Simulation summary

sapphire (alumina), Na_Al, charge -1, spin 1/2, about C1 symmetry, nucleus: Al with 6 O at 1.81 to 2.04 Å, 1.88 Å from the atom with the most spin | HSE06 (remark: the isotropic part lacks core polarization) | ²⁷Al isotropic hyperfine coupling constant: -25.9 MHz | b(²⁷Al) = (A∥ − A_iso)/2: 0.89 MHz
antipolar orthorhombic (Pbca) Hf0.5Zr0.5O2 with Sc on 12.5% of the cation sites and W on 6.25% of the cation sites, stress-free, one quasi-random Hf13Zr13Sc4W2O64 cell | LDA (remark: not checked against measurements) | smallest pseudocubic lattice constant: 4.949 Å | second-longest pseudocubic lattice parameter: 5.001 Å | pseudocubic long-axis length: 5.174 Å
the reaction Ni(tmeda)Cl2* → NiCl2* + tmeda* on Al/Ni-terminated NiAl(110) precovered with 5.5 C2H5 per nm², 1.64 nm² cell, tmeda: tetramethylethylenediamine | r2SCAN+rVV10//rev-vdW-DF2 (remark: the same calculation in rev-vdW-DF2 missed its lab check on clean surfaces' barriers; the layer has a lower arrangement that the search missed; the search may have missed a lower arrangement of the layer; the clean surface's value is doubtful; DFT didn't follow the whole path; may be bound too weakly, as this method favours another spin; it binds differently on the clean surface) | transition-state energy relative to that on the clean surface, both referenced to the gas phase: 1.03 eV
Cl-terminated Si(100)-(2×1) with 3.4 Cl per nm² replaced by F, one impact of a neutral 25 eV Ar atom, perpendicular incidence, path 1.55 Å from F lying 1.5 Å above the top and 1.89 Å from Si lying at the top itself, slab temperature 0 K, depths referenced to the highest host atom, positive downward | r2SCAN molecular dynamics (remark: one trajectory, not a mean) | projectile's kinetic energy 1.2 fs into the simulation: 25.02 eV | projectile's kinetic energy 7.1 fs into the simulation: 24.95 eV | projectile's kinetic energy 13 fs into the simulation: 24.39 eV | projectile's kinetic energy 19 fs into the simulation: 22.28 eV | projectile's kinetic energy 25.2 fs into the simulation: 19.61 eV | projectile's kinetic energy 31.8 fs into the simulation: 18.98 eV
gas-phase dissociative ionization e⁻ + SeCl(NEt2) → Se(NEt2) + Cl⁺ + 2 e⁻ | ωB97M-V//ωB97X-D3(BJ) (remark: not checked against measurements) | thermochemical threshold at 0 K: 15.53 eV
Mn incorporated on the Si sublattice where Si-terminated CoSi2(111) meets N-terminated WC-type TaN(0001) in a coincidence lattice, lowest-energy site, one solute atom per 0.86 nm², 7:12 surface unit cell match, twist angle 10.9°, TaN strain -2.2% and -2.2% | r2SCAN (remark: an idealized interface, with no sites tried inside the TaN; a lower structure may exist; the clean interface may be only metastable) | Voronoi atomic volume of segregated Mn: 10.6 Å3
α-cristobalite SiO2 (101) with silanol number αOH = 4.9 nm⁻² (single silanols), C atom (in C6H16O4V; bonded to H, O and 2 C; one of 2 alike) of the adsorbed product of the step O-VO(OiPr)2* + H2O → O-V(OH)2(OiPr)2* (earlier: VO(OiPr)3 binds at O-H and loses OiPr as iPrOH), adsorbate coverage of 0.61 per nm² | r2SCAN on r2SCAN+rVV10 geometries (remark: the product may have lower forms) | Bader charge on C in the ground state: 0.51 e | Bader charge of C with the core hole (hole charge included): -0.58 e | screening electrons gained by the adsorbate with the core hole (Bader count, which overstates charge transfer): 0.14 | range (max − min) of C 1s shifts over like atoms in the initial-state approximation: 0.08 eV
(0001) face of beta-Si3N4 carrying 6.0 NH2 sites and 6.0 NH sites per nm², band of the Si-N stretch of NH2 bonded to Hf and Si (mixed with the Si-N stretch of NH bonded to Hf and Si; symmetric Si-N stretch of N bonded to Hf and two Si; the higher in wavenumber of 2 such; 2 modes per cell) at the reacting site after the step N-H* + N-HfCl3* → (N)2HfCl2* + HCl (earlier: HfCl4 binds at N-H and loses Cl as HCl), cell area 1.5 nm² | r2SCAN+rVV10 (remark: the product may have lower forms) | average length of the stretching bonds: 1.751 Å | longitudinal interatomic force constant (Cartesian IFC) of the bond: 17.9 eV/Å² | portion of the band attributable to the stated motion: 43 %
GaSb (F-43m) with a substitutional germanium concentration of 1.1×10²¹ cm⁻³ (6.25% of the gallium sublattice), periodically arranged neutral impurities, cell dimensions from r2SCAN+rVV10 for the undoped crystal, no spin-orbit interaction | HSE06 on r2SCAN geometries (remark: not checked against measurements) | shift with doping of the lowest-lying state of the split conduction band minimum (CBM): -0.324 eV | spectral weight (split conduction band edge, lowest level): 76 % | ΔE of the second-lowest split CBM level (doped minus undoped): 0.297 eV | spectral weight of the second-lowest level of the split conduction band edge: 20 %
SiI2 adsorbed on a silicon-terminated Mo3Si(110) slab precovered with 14.8 nitrogen atoms per nm², surface cell area 1.35 nm² | r2SCAN+rVV10//rev-vdW-DF2 (remark: the same calculation in rev-vdW-DF2 missed its lab check on clean surfaces; the surface itself rearranges; the layer rearranges into a lower form than its reference; the layer has a lower arrangement that the search missed; may include a further rebuilding of the surface) | E_ads (negative if bound): -0.96 eV
GaAl3P4 (#215), K_i, chemically ordered alloy | DD-RSH-CAM (remark: a lower state may be missing; this method missed its lab check) | highest stable charge state: 1 e | minimum stable charge state: 0.00 e
monoclinic hafnium oxide (#14), (S_O–S_O) defect complex, charge +2, on the O site with 3 Hf at 2.04 to 2.14 Å, atom: Hf with 6 O at 2.01 to 2.86 Å and 2 S at 2.42 to 2.49 Å, 2.4 Å from the defect | HSE06 ΔSCF on r2SCAN geometries (remark: such values missed their lab check, which had only other elements; the frozen core may make Hf's shifts 10 to 20% too large) | EB(Hf 4f) − EB(Hf 4f, perfect crystal): 0.16 eV
wurtzite zinc oxide, Cr_Zn, charge +1, spin 3/2, about Cs symmetry, nucleus: O with 1 Cr at 1.91 Å and 3 Zn at 1.99 to 2.04 Å, 1.91 Å from the atom with the most spin, mean of 2 alike | r2SCAN on HSE06 geometries | ¹⁷O quadrupole coupling constant: 1.13 MHz | atomic spin population (Voronoi partitioning): 0.055 electrons
gas-phase dissociation Pd(OH)(hfac)⁻ → Pd(hfac) + OH⁻, hfac: hexafluoroacetylacetonato | ωB97M-V//ωB97X-D3(BJ) (remark: not checked against measurements) | dissociation energy (T = 0 K): 3.42 eV
silicon carbide (#186), As substituting for Si at the Si core of an intrinsic (vacancy-type) Frank partial, polytype 4H, Burgers vector b = 1/4[0001], line sense ⟨11-20⟩, fault lying in (0001), best core structure located, defects 12.3 Å apart along the core | r2SCAN | dNN(As), bulk, q = +1: 1.92 Å | net charge on the arsenic atom from Löwdin population analysis, for the bulk defect with total charge +1: 1.20 e
gallium nitride (#216), sheared along [11-2] on (111), cell otherwise free to relax | r2SCAN | ΔV/V0 at shear strain γ = 21%: -1.5 % | ΔV/V0 at shear strain γ = 24.5%: -2.1 % | ΔV/V0 at shear strain γ = 28%: -2.7 % | ΔV/V0 at shear strain γ = 31.5%: -3.4 % | ΔV/V0 at shear strain γ = 35%: -4.1 % | ΔV/V0 at shear strain γ = 38.5%: -4.9 %
complex of H with a Ge dangling bond (three Ge neighbors) in the vicinity of the Ge(001)/SiO2 interface, 1.0 Å deep in Ge, measured from interface 2 | HSE06 (remark: one site in one model; a lower structure may be missing; not checked against measurements) | passivation energy E_pass vs. molecular H2 (EF = Ev + Eg/2 of Ge, exothermic if negative): -0.42 eV
elementary step CH3CH2OH* → CH3CH2O* + H* on CH2CHCH2-covered Ru(0001) with 2.9 preadsorbed CH2CHCH2 per nm², surface cell area 1.02 nm² | RPBE//rev-vdW-DF2 (remark: not checked against measurements) | ΔE_rxn (species adsorbed separately): -0.38 eV
amorphous In-Ga-Zn-O (In:Ga:Zn = 1:1:2), In atom (with a share of the trapped electrons; neighbours O at 2.11, 2.12 and 2.39 Å; nearest metal Zn at 2.68 Å; 1.38 Å from the defect) at an O vacancy with one H 4.8 Å away (charge -1; as H on metal; the missing O was bonded to 1 In and 2 Zn; the metals nearest to the vacant site are In at 1.4 Å, Zn at 2.0 Å, Zn at 2.5 Å, Zn at 3.1 Å and Zn at 3.3 Å) | HSE06 ΔSCF on r2SCAN geometries (remark: not checked against measurements; a learned potential made the glass; metals trap two of the electrons, and in HSE06 such forms are almost never as stable as charge +1; without the cell's charged background, about 0.2 eV higher per unit of positive charge) | In 3d XPS binding energy shift vs. the mean over In atoms in the defect-free film: -0.64 eV
Mo at the Σ3 (111)[1-10] symmetric tilt grain boundary in bcc W, substitutional at W site, 1.44 solute atoms/nm² | r2SCAN | nearest-neighbour Mo–W spacing (minimum): 2.69 Å | Mo solute Bader net charge: 0.17 e | change in grain boundary normal expansion with respect to the clean boundary: 0.00 Å
first intermediate in the aqueous cleavage of the Si-O bond of Si(OH)3-OB(OH)2 (a cluster model of borosilicate glass) by two HF, 3 further explicit waters, etchant at 1 mol/L, its parts already together, associative path; at this point: adduct | ωB97M-V/SMD//B3LYP-D4 | Si–O(leaving group) Wiberg bond index: 0.50 | IAO-derived charge of the silicon center: 1.93 e | leaving O atom charge (IAO): -0.84 e | Wiberg bond order of the new Si–F bond: 0.49
F impurity at the fcc Ir Σ9 (114)[1-10] symmetric tilt GB, solute coverage 0.8 atoms/nm² | PBEsol (remark: the same calculation in r2SCAN missed its lab check; a lower structure may exist) | energy change on moving the solute from its most stable bulk Ir site to the most stable segregation site (negative if bound): -1.57 eV
Cl adsorbed on the Si-terminated (112) surface of tetragonal MoSi2 with 5.6 preadsorbed I atoms per nm², surface cell area 1.24 nm² | optB88-vdW//rev-vdW-DF2 (remark: the same calculation in rev-vdW-DF2 missed its lab check on clean surfaces; the surface itself rearranges; the search may have missed a lower arrangement of the layer) | E_ads (negative if bound): -2.97 eV | adsorption energy relative to that on the clean surface (positive = destabilized): 0.80 eV
cyclo[CCCHCHCH]* → cyclo[CCCCHCH]* + H* on Si/Ti-terminated Ti5Si3(0001) | RPBE//rev-vdW-DF2 (remark: the program warned about an electronic state) | transition-state energy relative to the adsorbed reactant: 1.44 eV